Calculated properties

Task: estimate the r²SCAN result for a free-standing 3.04 nm thick (110) film of nickel monoaluminide (NiAl) (space group Pm-3m, cubic) (thickness 15 ML, temperature 300 K, current direction [001], resolved by atomic-sphere weights).
Answer: share of the ballistic conductance carried by surface states (over 75% of their weight within 5 Å of the surface) 5 %

Task: estimate the DFT-LDA result for TiO2 in the rutile structure with Sc on 1 of the Ti sites and F on 1 of the O sites in 16 formula units (Cm symmetry, lowest in energy of the configurations tested, zero-stress cell, axes as in ideal rutile (a ≤ b), single domain at constant strain and 0 K) (remark: the same calculation in r2SCAN+rVV10 missed its lab check; functionals disagree on how polar it is; the cell is polar, so this may be a frozen ferroelectric's response; undoped rutile TiO2 comes out much too soft).
Answer: permittivity between fields of ±1 MV/cm (along c) 243, polarization induced by 1 MV/cm (along c, in the stiffer sense) 20.74 μC/cm², energy density stored at 1 MV/cm (along c, in the stiffer sense) 8.82 J/cm³, polarization induced by 1 MV/cm (along c, in the softer sense) 22.15 μC/cm² and energy density stored at 1 MV/cm (along c, in the softer sense) 9.39 J/cm³

Q: What does r2SCAN+rVV10 give for the etch step Cl(g) → Cl (on the site's own Si), with the surface's Ge-Si (the named bond) parted (the first reaction of Cl• near the Si-Ge back bond of (*Ge)(*Si)SiCl2; once the site has reacted with 1 Cl2; Ge in place of one of the site's Si neighbours) on Si(100)-(2×1), with one Cl on each dimer atom (1.18 nm² cell) (remark: includes the strain of a crowded layer; the saddle may be that of another motion; without the halogen atom's spin-orbit coupling)?
A: The zero-point correction to the transition-state energy (relative to the separated reactants) is 0.01 eV.

Q: What does ωB97M-V/SMD//B3LYP-D4 give for the aqueous etch step in which HF2⁻ breaks the Si-O bond of the Ti-silicate cluster Si(OH)3-OTi(OH)3 (3 additional explicit water molecules, 1 M etchant, associative mechanism) (remark: this method missed its lab check; the metal has fewer neighbors than in many solids, so may react far more easily than its film; the metal may hold too few waters; forms with a further bridge, which can be much lower, were left out)?
A: The Gibbs energy barrier at 25 °C (largest rise from the reactants or any minimum reached first) is 49.4 kJ/mol and the log10 of the Eyring rate per bond in s⁻¹ (25 °C, 1 mol/L of etchant) is 4.1.

Q: What does HSE06 band edges on the r2SCAN+rVV10 line-up give for an orthorhombic (Pca2_1) Hf0.5Zr0.5O2(001) ferroelectric capacitor with W(110) electrodes at zero bias (8 cation layers thick, ordered alloy, bcc W strained to match the film, abrupt interfaces, single domain, polarization relative to cubic fluorite, 1/6 extra O per outermost cation at the top interface, P pointing toward that interface) (remark: this method missed its lab check)?
A: The electron barrier (interface that the polarization points away from) is 2.04 eV, the electron barrier (interface that the polarization points toward) is 2.30 eV, the hole barrier (interface that the polarization points away from) is 3.73 eV and the hole barrier (interface that the polarization points toward) is 3.47 eV.

Q: What does LAK on r2SCAN geometries give for an In atom (neighbours O at 2.10, 2.27, 2.35 and 2.48 Å; nearest metal Zn at 3.13 Å; 1.5 Å from the defect) with the most spin in its sphere at an O vacancy (charge +1; the missing O was bonded to 1 In, 1 Ga and 1 Zn; nearest metals In at 1.5 Å, Zn at 2.1 Å, Zn at 2.8 Å, Ga at 3.2 Å and Ga at 3.4 Å) in amorphous In-Ga-Zn-O (In:Ga:Zn = 4:2:3) (remark: a learned potential made the glass; this form is never the stable one in HSE06)?
A: The net s spin on the atom (in its PAW sphere) is 0.190 electrons, the net p spin on the atom (in its PAW sphere) is 0.073 electrons and the net d spin on the atom (in its PAW sphere) is -0.006 electrons.

Q: What does GGA-PBEsol give for Si incorporated on the As sublattice in zinc-blende indium arsenide (net charge -1 e)?
A: The distance from Si to In (the 4 nearest In) is 2.57 Å.

Task: estimate the scalar-relativistic ωB97M-V result for the isolated neutral Se–W diatomic system (lowest state found, head-on (180° c.m. scattering), c.m. energies) (remark: not checked against measurements).
Answer: distance of closest approach (at 1000 eV) 0.673 Å and distance of closest approach (at 3000 eV) 0.4986 Å

Q: What does ωB97M-V/C-PCM//B3LYP-D4 give for aqueous-phase scission of the gallium–arsenic bond in Ga(OH)2(H2O)-AsH2 (a molecular model for GaAs) by H3PO4 (1 further explicit water, etchant at 1 mol/L, a path on which the metal first binds the new group) (remark: this method missed its lab check; includes the metal's uptake of water; the metal may hold too few waters)?
A: The Gibbs energy of the first transition state relative to the separated reactants (Ga-O forms, 25 °C) is 25.1 kJ/mol, the Gibbs energy of the first intermediate relative to the separated reactants (with the bond whole and a new group other than water on the metal, 25 °C) is -37.8 kJ/mol, the Gibbs energy of the second transition state relative to the separated reactants (2 H transfers, 25 °C) is 36.6 kJ/mol, the Gibbs energy of the second intermediate relative to the separated reactants (with the bond whole and a new group other than water on the metal, 25 °C) is 33.8 kJ/mol and the Gibbs energy of the product complex relative to the separated reactants (25 °C) is -20.3 kJ/mol.

Task: estimate the ωB97M-V/SMD//B3LYP-D4 with no outer waters result for the [Co(HO2)(H2O)5]2+ cation in aqueous media (octahedral, quintet, ligand bound by 1 O, protonated at O; ligand, in any protonation state: peroxide) (remark: a ligand is largely a radical, so the oxidation state is only formal).
Answer: HOMO energy -10.863 eV, LUMO energy (may be a diffuse state) -1.438 eV, continuum solvation energy -933.1 kJ/mol and dipole moment (about the center of mass) 7.52 D

Task: estimate the r2SCAN + Landauer transport result for the C interstitial at the asymmetric Σ75 (3 -4 0)/(2 -11 10) GB (θ = 52.2°) in CsCl-structured RuAl (rank 2 among 125 sites, lowest MLIP energy first, solute density 0.75 nm⁻²) (remark: this method missed its lab check on pure metals' clean boundaries).
Answer: specific resistance added to the clean boundary's 0.115 fΩ m², specific resistance 1.46 fΩ m², mean electron reflection probability (incident from the (3 -4 0) grain) 66.4 %, mean electron reflection probability (incident from the (2 -11 10) grain) 66.5 % and Landauer conductance per area 0.4564 ×10¹⁵ S/m²

Q: What does HSE give for N incorporated on the O sublattice in alpha-alumina (charge 0, spin 1/2, about C2 symmetry, nucleus: O with 4 Al at 1.86 to 2.02 Å, 2.69 Å from the atom with the most spin, mean of 2 alike)?
A: The principal ¹⁷O hyperfine value (smallest in size) is -7.80 MHz, the principal ¹⁷O hyperfine value (middle in size) is -7.81 MHz, the principal ¹⁷O hyperfine value (largest in size) is -27.8 MHz and the core-polarization part of the isotropic ¹⁷O hyperfine coupling is 5.12 MHz.

Q: What does r²SCAN give for an O atom (bonded to 3 In and 1 Zn; 3.10 Å from the defect) at an O vacancy (charge 0; the missing O was bonded to 1 In, 1 Ga and 2 Zn; nearest metals Ga at 1.7 Å, In at 1.9 Å, Zn at 2.0 Å, Zn at 2.6 Å and Ga at 2.8 Å) in amorphous In-Ga-Zn-O (In:Ga:Zn = 2:1:3) (remark: not checked against measurements; a learned potential made the glass; it may ionize in a larger cell; with the core hole its sign may differ)?
A: The initial-state O 1s binding-energy shift (relative to its element's mean in the defect-free film) is -0.18 eV and the initial-state O 1s binding-energy shift (relative to the same atom without the defect) is -0.05 eV.

Task: estimate the ωB97M-V/SMD//B3LYP-D4 with 12 explicit outer waters result for the uncharged aqueous species [Fe(C6H5O7)(H2O)3] (octahedral, sextet, ligand bound by 1 alcohol O and 2 carboxyl O, protonated at carboxyl O; ligand, in any protonation state: citrate).
Answer: total intrinsic atomic orbital charge on the outer waters 0.10 e

As measured, ZnO (P63mc) has a formation enthalpy of -348.3 kJ/mol, or -1.805 eV/atom (zincite, 298 K).
Q: What does rev-vdW-DF2 give for wurtzite zinc oxide (space group P63mc, hexagonal) (remark: not checked against measurements; has imaginary modes)?
A: The energy of formation is -1.55 eV per atom.

Q: What does PBEsol (partly with r2SCAN force constants) + T-matrix and Boltzmann transport give for Sn on In's site in zinc-blende InP (space group F-43m) (charge +1, no free-carrier scattering, 1e20 defects/cm³, 300 K, relaxation-time approximation) (remark: the same calculation in r2SCAN missed its lab check on dopants that give free carriers; the defect's scattering is probably a little low)?
A: The phonon frequency (below which 50% of the heat is carried) is 1.3 THz and the phonon mean free path (below which 50% of the heat is carried) is 570 nm.

Q: What does detailed balance with unit sticking on optB88-vdW//rev-vdW-DF2 give for C2H6 adsorbed on Si-terminated HfSi(210) (axes b < c < a) (remark: the same calculation in rev-vdW-DF2 missed its lab check on binding energies)?
A: The log10 of the desorption rate constant in s⁻¹ (200 °C) is 10.6, the log10 of the desorption rate constant in s⁻¹ (300 °C) is 11.2 and the log10 of the desorption rate constant in s⁻¹ (400 °C) is 11.7.

Q: What does PBE0-D3(BJ)//ωB97X-D3(BJ) give for the electron-induced ion-pair dissociation of gaseous GeH2(SiH3) into SiH3⁺ and GeH2⁻ (remark: not checked against measurements)?
A: The thermochemical threshold energy at 0 K is 9.22 eV.

Task: estimate the LAK + defect scattering theory result for a H interstitial defect in ruthenium monosilicide (RuSi) (space group Pm-3m, cubic) (remark: not checked against measurements; may not be converged with the cell's size).
Answer: residual resistivity in the dilute limit 1.60 μΩ cm per at.%

Q: What does ωB97X-D3(BJ) give for gaseous CuBr2 (name: copper dibromide)?
A: The Cu-Br distance (center to ligand) is 2.190 Å and the Br-Cu-Br angle is 180 degrees.

Q: What does HSE06 on r2SCAN geometries give for an H atom (of a hydroxyl; nearest O at 0.962 and 2.29 Å; its O has Ga at 1.84 Å (which has 5 O), Zn at 1.95 Å (4 O)) at interstitial H (charge -1; as a hydroxyl; nearest metals Ga at 2.4 Å, Zn at 2.5 Å, Ga at 2.7 Å, In at 2.9 Å and Zn at 3.0 Å) in low-density amorphous InGaZnO4 (5.53 g/cm³) (remark: such values missed their lab check, which had only other elements; a learned potential made the glass; metals trap two of the electrons, and in HSE06 such forms are almost never as stable as charge +1; includes a lasting rearrangement of the glass)?
A: The quadrupole coupling C_Q of ²H is 0.309 MHz and the field-gradient asymmetry η is 0.06.

Task: estimate the PBEsol on r2SCAN geometries result for Au hopping between interstitial positions in Al1 N2 Ti1 (space group I41/amd, tetragonal) (alloy with an ordered atomic arrangement) (remark: not checked against measurements).
Answer: migration barrier (along [100]) 1.71 eV, migration barrier (in all three dimensions) 1.98 eV and solution energy at the highest saddle (against bulk Au) 13.40 eV

Task: estimate the HSE06 (relaxed in HSE06) result for substitutional Cl on the O site in amorphous In-Ga-O (In:Ga = 2:1) (4-fold O site, pre-defect In–O distances 2.08/2.14/2.15/2.40 Å) (remark: a learned potential made the glass; not checked against measurements; one site in one model).
Answer: reaction energy of filling the O vacancy (negative if favourable) (from ½Cl2, charge 0 when empty and +1 when filled, Fermi level at the conduction band minimum) -0.97 eV and reaction energy of filling the O vacancy (negative if favourable) (from ½Cl2, charge +2 when empty and +1 when filled, Fermi level at the conduction band minimum) -0.75 eV

Task: estimate the r2SCAN+rVV10 result for a Pbcn Hf0.5Zr0.5O2 (100) slab in vacuum (6 cation layers) (indexed with a = 4.9 Å, b = 5.7 Å, c = 5.2 Å, alternating Hf/Zr planes, -1.5% in-plane biaxial strain, unpassivated) (remark: not checked against measurements; it may have no barrier to the lower form; only metastable; the k-mesh can miss a band edge).
Answer: electron affinity (from the bulk band edge, face with the higher vacuum level) 3.09 eV and electron affinity (from the bulk band edge, face with the lower vacuum level) 2.65 eV